{"formula": "Ag2GaAlS4", "sg": "I-4", "xc": "r2SCAN", "remark": "signs depend on the cell's orientation", "linear electrooptic coefficient r41 (ionic term) [pm/V]": -1.29, "linear electrooptic coefficient r63 (ionic term) [pm/V]": -1.32, "linear electrooptic coefficient r51 (ionic term) [pm/V]": -0.06, "linear electrooptic coefficient r13 (ionic term) [pm/V]": -0.04}
{"formula": "Ba3Ge6O9N4", "sg": "P3", "xc": "r2SCAN", "remark": "signs depend on the cell's orientation", "linear electrooptic coefficient r51 (ionic term) [pm/V]": 0.60, "linear electrooptic coefficient r41 (ionic term) [pm/V]": 0.37, "linear electrooptic coefficient r33 (ionic term) [pm/V]": 0.14, "linear electrooptic coefficient r22 (ionic term) [pm/V]": 0.12, "linear electrooptic coefficient r13 (ionic term) [pm/V]": 0.05, "linear electrooptic coefficient r11 (ionic term) [pm/V]": 0.15}